{"formula": "Ta2PtAl3", "sg": "R-3m", "xc": "r²SCAN", "principal EFG component V_zz at the Ta site [×10²¹ V/m²]": -7.45, "Ta quadrupolar asymmetry parameter η_Q": 0.00, "magnitude of the Ta quadrupole coupling constant [MHz]": 571, "max. NQR freq. (Ta) [MHz]": 122, "principal EFG component V_zz at the Al site [×10²¹ V/m²]": -0.98, "Al quadrupolar asymmetry parameter η_Q": 0.08}
{"formula": "orthorhombic CaCrO₅As", "sg": "P2₁2₁2₁, #19", "xc": "r²SCAN+U", "2p-projected electron count per O site in the occupied bands": 5.0, "barycentre of the filled part of the O 2p band referenced to the valence band edge E_v [eV]": -4.28}